Simulation summary

## Co₂Se₂BrCl in P1̄, no. 2
rVV10 results
remark: doubtful: it relaxed to a cell whose proportions differ from the given one's by over 8%
m_e*: 0.63 m0

## ThSi₂ in P6/mmm, no. 191
DFT-PBEsol results
density of states N(E) averaged over approximately E_F ± 0.2 eV: 0.519 states/eV per atom
mean Fermi velocity ⟨v_F⟩: 6.126 10⁵ m/s

## CuWO₄ in P2₁/c, no. 14, (001) surface plane, 5.3 Å thick film
DFT-HSE06 results
remark: not the ground state
magnetization M: 0.2 μ_B/atom

## TiVAl₂ in P4/mmm, no. 123, (110) surface plane, 3.8 Å thick film
PBEsol+SOC results
magnetization M: 0.2 μ_B/atom

## V₃CrMn in Cmcm, no. 63
r²SCAN-L results
density of states N(E) averaged over approximately E_F ± 0.2 eV: 0.686 states/eV per atom

## UCu₄Al₈ in I4/mmm, no. 139
DFT-PBEsol results
density of states N(E) averaged over approximately E_F ± 0.4 eV: 0.697 states/eV per atom
spin polarisation near the Fermi level: 49.56 %
maximum atom-resolved spin moment: 2.164 μB

## SrLaO4 in C2/m
DFT-HSE06 results
remark: doubtful: this method may have relaxed the cell to another structure than the given one
density of states N(E) averaged over approximately E_F ± 0.4 eV: 0.260 states/eV per atom

## Hf₂ZrC₃ in I4/mmm, no. 139, (100) surface plane, 9.8 Å thick film
r²SCAN+SOC results
density of states N(E) averaged over approximately E_F ± 0.2 eV: 0.253 states/eV per atom

## KMnCl₃ in I4/mcm, no. 140, neutral K-site vacancy, supercell size: 30 atoms
PBEsol+DMFT results
highest long-lived on-site d-electron moment in the paramagnetic (PM) phase: 4.828 μB
largest instantaneous d-shell moment m_inst: 4.845 μB

## NbMo3Se6Te2 in P1, P substituting for Se (site 1 of 6), 1 in 12
r²SCAN+D3(BJ) results
ΔE_sub: 1.2 eV

## stishovite (SiO2) in P42/mnm, (100) surface, 8.4 Å film
revTPSS results
remark: doubtful: it includes the strain energy of another functional's geometry
surface formation energy: 1.3 J/m^2
measured: SiO2 (amorphous): mean surface energy 0.259 J/m² (296 K, surface in air, HF solution calorimetry)

## Hf₆VSb₂ in P31m, no. 157, neutral Hf-site vacancy (14-fold site), relative to the pure elements, supercell of 27 atoms
DFT-HSE06 results
remark: doubtful: it includes the strain energy of another functional's geometry
formation energy E_f: 0.8 eV

## Ca₄AlSn₃ in I4/mcm, no. 140, (101) surface plane, 8.0 Å thick film
DFT-r2SCAN results
theoretical band-gap energy: 0.0 eV

## LaYAuSi3 in Fmmm, neutral Si-on-Au antisite, 24-atom cell
DFT-r2SCAN results
average displacement of first-nearest-neighbor atoms away from the defect site: -0.032 Å
largest atomic shift in the host crystal: 0.103 Å

## Bi₂SSe₂ in R3m, no. 160, 2D sheet, 3 ML
MACE-MPA-0+D3(BJ) (machine-learned potential) results
cleavage energy E_cl: 0.4 J/m^2

## Ir₃Rh in Pm3̄m, no. 221
r²SCAN+SOC results
remark: doubtful
mean Fermi velocity ⟨v_F⟩: 5.500 10⁵ m/s

## Zr₃PTe₁₄ in Cm, no. 8, middle one of the dopant pairs
rVV10 results
remark: doubtful: the cells may differ in a second way, such as a distortion that only some of them made, so their differences needn't come from the stated change
energy of the pair relative to the two isolated defects: -0.078 eV

## Li₂UN₂ in P3̄m1, no. 164
HSE12s results
remark: doubtful
theoretical band-gap energy: 1.9 eV

## ScRuIn, thin (101̄0)-oriented layer, thickness ≈ 11 Å, indices referred to the ordered cell, Cd substituted for the outermost In
v2-sregTM results
density of states N(E) averaged over approximately E_F ± 0.2 eV: 0.730 states/eV per atom

## Sc₃PTe in P2₁/m, no. 11, (010) surface plane, 5.8 Å thick film
HISS+SOC results
theoretical band-gap energy: 0.0 eV

## FeCoPt₃Ni₄ in Cm, no. 8
HSE12 results
V/N: 13 Å³/atom

## FePt₂Ni₈, thin (100)-oriented layer, thickness ≈ 12 Å, indices referred to the ordered cell, Pd substituted for the outermost Pt
DFT-PBEsol results
magnetization M: 0.8 μ_B/atom

## Ta₂GeO₆ in Cc, no. 9, Se incorporated on the O sublattice (site 4 of 6), sublattice concentration 1/24
SevenNet-l3i5 (machine-learned potential) results
ΔE_sub: 5.9 eV

## Ti₄TaMn in C2/m, no. 12, (010) surface plane, 8.9 Å thick film
DFT-PBEsol results
surface formation energy: 2.2 J/m^2

## AuCu2 in I4/mmm, (110) surface, 8.6 Å film
N12 results
density of states N(E) averaged over approximately E_F ± 0.2 eV: 0.287 states/eV per atom

## ScCo₄Al₈ in I4/mmm, no. 139, neutral Co-site vacancy, supercell size: 26 atoms
DFT-PBEsol results
remark: doubtful: it relaxed to a cell whose proportions differ from the given one's by over 8%
density of states N(E) averaged over approximately E_F ± 0.4 eV: 0.613 states/eV per atom

## Ni2AuIn in Fm-3m
DFT (LDA) results
theoretical band-gap energy: 0.0 eV

## Ti3Nb2C2N3 in I4/mmm, (001) surface, 10.8 Å film
HSE12s results
density of states N(E) averaged over approximately E_F ± 0.2 eV: 0.302 states/eV per atom

## Ca₂Ir₃RhP₄ in C222, no. 21, S incorporated on the P sublattice (site 1 of 3), sublattice concentration 1/12
HSE12s results
density of states N(E) averaged over approximately E_F ± 0.4 eV: 0.288 states/eV per atom

## InAl₂B₃N₆ in Cm, no. 8, neutral interstitial B, supercell size: 36 atoms
DFT-r2SCAN results
net spin magnetic moment per cell: 1 μB
maximum atom-resolved spin moment: 0.166 μB

## Sc₃Pd₁₂Sb in P4/mmm, no. 123, neutral Sc-site vacancy (site 1 of 2), supercell size: 32 atoms
DFT-r2SCAN results
average displacement of first-nearest-neighbor atoms away from the defect site: -0.042 Å
largest atomic shift in the host crystal: 0.127 Å

## Nb2Ru3Al in P4/mmm, (101) surface, 11.7 Å film
optB86b-vdW results
density of states N(E) averaged over approximately E_F ± 0.2 eV: 0.645 states/eV per atom